First-principles data

According to DD-RSH-CAM, Rh on Mg's site in MgZn7Se8 in F-43m (an ordered alloy) has a zero phonon line (hole capture at charge -1) of 2.48 eV, a relaxation energy (hole capture at charge -1) of 0.31 eV, a mean phonon energy (hole capture at charge -1) of 20 meV, a lower bound on the Huang Rhys factor (hole capture at charge -1) of 15.3, a classical barrier to nonradiative capture (hole capture at charge -1) of 3.79 eV and an emission peak if radiative (hole capture at charge -1) of 2.17 eV.